Simulation summary

ScTi2Al4 (space group I4/mmm), Zr substituting for Ti, 1 in 8 by hybrid DFT (HSE06) → energy of substitution 0.19 eV
Cd2Zn2S3Te (space group R3m) by r2SCAN+SOC (remark: doubtful: it includes the strain energy of another functional's geometry) → E_form -0.73 eV atom⁻¹